First-principles data

[DFT-PBEsol] HfFe4Ge6 (I-42m), (001) surface, 13.0 Å film: workfunction = 5.05 eV
[HISS] intermetallic ScPd2AgGa2 (P-3m1), (10-10) surface plane, 7.6 Å film: workfunction = 4.58 eV
[DFT-PBEsol] intermetallic Au2AgAl (P4/mmm), (110) surface plane, 8.7 Å film: workfunction = 4.72 eV
[DFT-HSE06] L12 YPd3, (111) surface plane, 4.7 Å film (remark: doubtful): workfunction = 3.88 eV
[HSEsol] AmP (Fm-3m), (110) surface, 11.9 Å film: workfunction = 3.36 eV
[DFT-r2SCAN] Sc3SnO (P4/mbm), (100) surface, 12.3 Å film: workfunction = 2.67 eV
[DFT-PBEsol] intermetallic LaZn2GaAl (Imm2), (010) surface plane, 10.5 Å film: workfunction = 3.87 eV
[DFT-HSE06] LaYRhCu (F-43m), (110) surface, 4.9 Å film: workfunction = 2.55 eV
[BEEF-vdW] Ru2PtAg (R3m), (11-20) surface, 8.1 Å film: workfunction = 4.79 eV
[DFT-PBEsol] intermetallic Nb3W2Mo (P4mm), (110) surface plane, 9.0 Å film: workfunction = 4.57 eV
[DFT-PBEsol] MgZr3Pt2PdIn2 (Amm2), (010) surface, 6.5 Å film: workfunction = 4.07 eV
[DFT-PBEsol] intermetallic V4CrMn (P4/mmm), (110) surface plane, 4.1 Å film: workfunction = 4.66 eV
[optB88-vdW] zirconium(IV) telluride (C2/m), (010) surface plane, 7.7 Å film: workfunction = 5.06 eV
[DFT-PBEsol] AgBrCl, neutral Ag vacancy in a sheet, 36-atom cell (remark: doubtful): workfunction = 6.23 eV
[DFT-HSE06] intermetallic Pt2NiAg, (11-20)-oriented film, about 8 Å thick, with Zn for the outermost Ag (remark: doubtful): workfunction = 4.43 eV
[DFT-HSE06] AuCu3In (Imma), (001) surface, 12.7 Å film: workfunction = 4.19 eV
[DFT-r2SCAN] zirconium gallium oxide (Zr3GaO) (Cmcm), (100) surface plane, 5.2 Å film: workfunction = 3.33 eV
[DFT-r2SCAN] intermetallic NbV4W5 (P4/mmm), (110) surface plane, 8.7 Å film: workfunction = 4.82 eV
[DFT-r2SCAN] BaMgAgGe2 (I-4m2), (100) surface, 9.0 Å film: workfunction = 3.34 eV
[DFT-HSE06] BiInSb2Te6, As-for-Te substitution (next to 1 In and 2 Sb) in a sheet, 1 in 12 (remark: doubtful): workfunction = 5.35 eV
[HSEsol] V3PdCu (I4mm), (110) surface, 4.2 Å film: workfunction = 4.42 eV
[TM] intermetallic MgLaAg2 (P63/mmc), (10-10) surface plane, 8.3 Å film: workfunction = 3.21 eV
[DFT-r2SCAN] intermetallic SrCuZn2Ga (Imm2), (100) surface plane, 8.5 Å film: workfunction = 3.47 eV
[DFT-PBEsol] Y3PTe2 (P-3m1), (10-10) surface, 7.1 Å film: workfunction = 3.38 eV